First-principles data

crystal  space group  system  functional  remark  result
AgCuGa2Se4  I-4  (110) surface, ending in Se over CuGa, from the bulk band edges  r²SCAN  -  ionisation energy 5.33 eV
holmium palladium arsenide HoPdAs  Pnma  (001) surface, top layer Pd, then As  r²SCAN  -  workfunction 3.92 eV
intermetallic SmZn2Al2 (101) surface  I4/mmm  top layer half a layer of Sm, then Al  r²SCAN  -  workfunction 3.39 eV
strontium cadmium tungsten oxide Sr2CdWO6  P2_1/c  (001) surface, top layer O, then 2 Sr, from the bulk band edges  HSE06  -  electron affinity 0.60 eV
antifluorite Mg2Si (111) surface  -  top layer Mg, then Si  r²SCAN  -  γ_surf 0.67 J/m²
YCuSe2  C2/m  self-trapped hole  r²SCAN  no self-trapped carrier was found  E_ST 0.00 eV
monoclinic HfO2  P2_1/c  In-Mg pair (In(Hf)–Mg(Hf))  HSE06  the host may rearrange around In_Hf–Mg_Hf(+2); the host may rearrange around In_Hf(+1); the host may rearrange around Mg_Hf(+1)  complex binding energy (energy cost of separating the pair) for In(Hf)^{•} + Mg(Hf)^{•} ⇌ (In(Hf)–Mg(Hf))^{••} 0.69 eV
TaCr2  P63/mmc  (10-11) surface, ending in half a plane of Cr over 2 Cr  r²SCAN  -  perpendicular relaxation of the outermost chromium atoms away from the slab's central plane -0.39 Å
GeVO2 (10-11) surface  R-3m  top layer half a layer of Ge, then O  r²SCAN  -  atom-projected moment m of the V atoms closest to the surface 1.15 μ_B
Rb2PtC2  P-3m1  (21-30) surface, ending in Rb over PtC2  r²SCAN  -  γ_surf 0.35 J/m²
MgGa2V3O8  C2/m  (110) surface, ending in Ga over 3 O and, on the other side, ending in V over Ga  r²SCAN  -  mean E_surf 1.75 J/m²; mean tensile surface stress averaged over in-plane directions 0.3 N/m
manganese tin telluride MnSn4Te5  I4  (130) surface, top layer Te, then MnSn4Te3  r²SCAN+rVV10  -  mean E_surf 0.35 J/m²; mean tensile surface stress averaged over in-plane directions -0.2 N/m
gamma-Ni31Si12  -  Ni_Si + Si_Ni antisite pair, charge: 0  r²SCAN  -  swap energy ΔE_swap for two nearby atoms 1.50 eV
calcium bismuth fluoride Ca5Bi3F  I4/mcm  Dy substitutional on Ca (Dy(Ca)), site 4c at 0 0 0  r²SCAN+rVV10 with HSE06 band edges  4f levels left out  charge-state transition level (+/0) referenced to the VBM 0.42 eV; charge-state transition level (+/0) under the CBM 0.01 eV
C  -  Br(i) migration, diamond-cubic, charge state +1  HSE06  not checked against measurements  barrier to long-range migration in 3D 5.53 eV
aragonite-type PrBO3  -  vacant B site (Va(B))  r²SCAN with HSE06 band edges  -  spectral width of the emission at room temperature (e⁻ capture, initial q = -2) 0.69 eV